DFT results

Q: What does DFT-PBEsol give for TiVO4 (P-421m)?
A: The density of states within about 0.4 eV of the Fermi energy is 0.393 states/eV per atom, the spin polarization around the Fermi energy is 80.75 % and the highest spin moment of any atom is 0.721 μ_B.

Task: estimate the DFT (LDA) result for a sheet of HfSSe (P3m1) (1 layer) (remark: doubtful: it includes the strain energy of another functional's geometry).
Answer: enthalpy of formation -1.5 eV per atom

Task: estimate the DFT-PBE result for the ordered In$_{0.2}$Ga$_{0.4}$Al$_{0.4}$As (010) surface (Cm) (4.1 Å film).
Answer: valence band maximum below the vacuum level 5.4 eV

Task: estimate the DFT-PBE result for Ge substituting for In in a sheet of InGa3Se4 (1 in 4).
Answer: work function Φ 4.2 eV